Calculated properties

SrCaSi4 (space group P2/c) by r²SCAN => energy relative to the composition-weighted average of SrSi2 and CaSi2 in their I41/amd forms 7.264 meV per atom